Computed values

formula; symmetry; case; method; electron work function [eV]
BaSrSi4; C2221; (110) surface, 6.7 Å film; DFT (PBE); 3.32